formula & system & functional & remark & ¹⁷O quadrupole coupling constant (C_Q) [MHz] \\
\hline
amorphous InGaZnO4 of low density (5.24 g/cm³) & O atom (bonded to 1 In, 2 Ga and 1 Zn; to 1 In, 1 Ga and 1 Zn without the defect; 3.36 Å from the defect) at an O vacancy holding one H (charge -1; as H on metal; the missing O was bonded to 1 In, 2 Ga and 1 Zn; nearest metals Zn at 1.6 Å, In at 2.0 Å, Ga at 2.3 Å, In at 3.2 Å and Ga at 3.4 Å) & LAK on r²SCAN geometries & such values missed their lab check; a learned potential made the glass; it may ionize in a larger cell; metals trap two of the electrons, and in HSE06 such forms are almost never as stable as charge +1 & -2.27 \\